Compound & System & Functional & Remark & Activation barrier (from the adsorbed state) [eV] & Transition-state energy (relative to the separated reactants) [eV] \\
\hline
SiO2 (amorphous, dried, strained exposed Si, 1.4 free OH/nm²) & reaction SiH3Cl → SiH3* + Cl* (opening one of the surface's Si-O bonds), 1.45 nm² surface unit cell & HSE06-D3(BJ)//r2SCAN+rVV10 & r2SCAN+rVV10 missed its lab check on barriers; an unconfirmed saddle; one patch of a glass that a learned potential made; the slab has a lower form & 0.33 & -0.22 \\